DFT results

We ran r2SCAN on half-Heusler TiPtSn in F-43m and found that its ΔHf is -0.9 eV atom⁻¹.